DFT results

SrSiAs2, (110)-cut slab, ca. 10 Å thick, in the ordered crystal's own setting, outermost As sites occupied by P / HSE06 / electron affinity χ: 2.8 eV
hafnium tungstate (space group #164), two-dimensional crystal, 1L nanosheet / HISS / electron affinity χ: 4.7 eV
InYSe3 (space group #11), (100) slab, film thickness 13.9 Å / r2SCAN / electron affinity χ: 3.8 eV
ordered Mg0.5Cd0.5Te (space group #12), (010) slab, film thickness 8.4 Å / PBEsol / electron affinity χ: 4.7 eV
Rb2AsOF5 (space group #107), (100) slab, film thickness 8.9 Å / r2SCAN / electron affinity χ: 2.4 eV
YO2 (space group #12), (010) slab, film thickness 9.3 Å / r2SCAN / electron affinity χ: 1.0 eV
SnMgSi2O6, neutral Mg_Si defect in a sheet, supercell of 30 atoms / revTPSS (remark: doubtful) / electron affinity χ: 4.1 eV
wolframite nickel(II) tungstate, (110) slab, film thickness 3.5 Å / PBEsol (remark: not the ground state) / electron affinity χ: 6.3 eV
RhAl3S6 (space group R-3), (11-20) surface, 12.0 Å film / HISS / electron affinity χ: 5.4 eV
BaAs3 (space group #14), (010) slab, film thickness 7.8 Å / PBEsol / electron affinity χ: 3.8 eV
Ga2SiSe (space group I-42d), (110) surface, 8.0 Å film / HISS / electron affinity χ: 3.9 eV
Ag2CaS2 (space group #164), (11-20) slab, film thickness 10.3 Å / HSE06 / electron affinity χ: 3.4 eV
V2Ga2O7 (space group #12), (010) slab, film thickness 12.8 Å / r2SCAN / electron affinity χ: 4.9 eV
CuYP (space group #109), (110) slab, film thickness 5.5 Å / r2SCAN+SOC / electron affinity χ: 3.3 eV
AlGaNAs (space group #31), (110) slab, film thickness 12.6 Å / PBEsol+D3(BJ) / electron affinity χ: 5.2 eV
Zn2BaSb2 (space group #62), (010) slab, film thickness 4.5 Å / PBEsol / electron affinity χ: 3.2 eV
yttrium fluoroselenide (space group #194), (10-10) slab, film thickness 10.5 Å / HSE06 / electron affinity χ: 3.9 eV
Ga2Al2NP3 (space group Cm), (010) surface, 5.5 Å film / HISS / electron affinity χ: 4.5 eV
germanium (space group #96), (100) slab, hydrogen-terminated film, 8.9 Å thick / HSE06 / electron affinity χ: 3.6 eV
ordered PbS0.8Se0.2 (space group #87), (001) slab, film thickness 11.9 Å / AM05 / electron affinity χ: 3.1 eV
KNaTl2O2 (space group Cm), (010) surface, 5.3 Å film / r2SCAN+D3(BJ)-ATM / electron affinity χ: 2.4 eV
ordered Ga0.4Al0.6P (space group #5), (100) slab, film thickness 17.3 Å / PBEsol / electron affinity χ: 4.6 eV
CuYbSb (space group #186), (11-20) slab, film thickness 8.9 Å / rMS-RPBEl (remark: 4f levels left out) / electron affinity χ: 3.1 eV
cadmium(II) iodide (space group #164), two-dimensional crystal, 1L nanosheet / TASK / electron affinity χ: 3.2 eV
Mg6S5Se (space group C2/m), (010) surface, 16.6 Å film / LDA / electron affinity χ: 3.9 eV
CsTlCu2Cl4 (space group I222), (010) surface, 7.9 Å film / r2SCAN / electron affinity χ: 2.3 eV
CuYBaSe3 (space group #11), (010) slab, film thickness 4.1 Å / HISS / electron affinity χ: 2.6 eV
LaCsTe2 (space group #160), (11-20) slab, film thickness 11.7 Å / PBEsol+D3(BJ) / electron affinity χ: 2.5 eV
Cd2Hg3S2Te3 (space group R3m), (11-20) surface, 4.4 Å film / SCAN+rVV10 / electron affinity χ: 3.8 eV
lead sesquioxide (space group #62), (001) slab, film thickness 11.7 Å / r2SCAN (remark: doubtful: the cells may differ in a second way, such as a distortion that only some of them made, so their differences needn't come from the stated change) / electron affinity χ: 3.9 eV
Ag2BaGeS4 (space group #23), (100) slab, film thickness 10.0 Å / rSCAN (remark: doubtful: a label or description may not fit the structure that was computed) / electron affinity χ: 4.0 eV
SnWMoS6 (space group Cm), sheet, 1 layer / HISS+SOC / electron affinity χ: 5.3 eV